{"formula": "Hf3AuC", "sg": "No. 221", "xc": "r²SCAN", "permittivity at 633 nm (ε1)": 11, "permittivity at 633 nm (ε2)": 13}
{"formula": "Ca3AuIn3Si2", "sg": "No. 189", "xc": "r²SCAN", "permittivity at 633 nm (ε1)": 11, "permittivity at 633 nm (ε2)": 30}
{"formula": "Y3Cu2Ag3", "sg": "No. 189", "xc": "r²SCAN", "permittivity at 633 nm (ε1)": -4.2, "permittivity at 633 nm (ε2)": 11}
{"formula": "CrMn2ZnN", "sg": "No. 123", "xc": "r²SCAN", "permittivity at 633 nm (ε1)": 1.6, "permittivity at 633 nm (ε2)": 19}
{"formula": "Sr2Rh4Ge3Sb", "sg": "No. 115", "xc": "r²SCAN", "permittivity at 633 nm (ε1)": -7.2, "permittivity at 633 nm (ε2)": 11}
{"formula": "ScRhSb", "sg": "No. 62", "xc": "r²SCAN", "permittivity at 633 nm (ε1)": 7.2, "permittivity at 633 nm (ε2)": 14}
{"formula": "TiMoGe", "sg": "No. 59", "xc": "r²SCAN", "permittivity at 633 nm (ε1)": 4.3, "permittivity at 633 nm (ε2)": 24}
{"formula": "Ca2Al3Si4", "sg": "Cmc21", "xc": "r²SCAN", "permittivity at 633 nm (ε1)": -5.8, "permittivity at 633 nm (ε2)": 33}
{"formula": "La2PdAu3In4", "sg": "No. 115", "xc": "r²SCAN", "permittivity at 633 nm (ε1)": -8.2, "permittivity at 633 nm (ε2)": 14}
{"formula": "SrLaPd10", "sg": "No. 47", "xc": "r²SCAN", "permittivity at 633 nm (ε1)": -4.9, "permittivity at 633 nm (ε2)": 21}
{"formula": "Sr3Pd2Ge3", "sg": "No. 63", "xc": "r²SCAN", "permittivity at 633 nm (ε1)": -1.9, "permittivity at 633 nm (ε2)": 11}
{"formula": "CrMn2Zn", "sg": "No. 123", "xc": "r²SCAN", "permittivity at 633 nm (ε1)": -0.13, "permittivity at 633 nm (ε2)": 14}
{"formula": "ScAl3", "sg": "I4/mmm", "xc": "r²SCAN", "permittivity at 633 nm (ε1)": 2.1, "permittivity at 633 nm (ε2)": 32}
{"formula": "La3Ni2", "sg": "No. 167", "xc": "r²SCAN", "permittivity at 633 nm (ε1)": -3.4, "permittivity at 633 nm (ε2)": 20}
{"formula": "BaBi4O6Br2", "sg": "I4/mmm", "xc": "r2SCAN+rVV10", "permittivity at 633 nm (ε1)": 6.6, "permittivity at 633 nm (ε2)": 1.1}
{"formula": "AuTa2S4", "sg": "No. 44", "xc": "r²SCAN", "permittivity at 633 nm (ε1)": 8.5, "permittivity at 633 nm (ε2)": 6.5}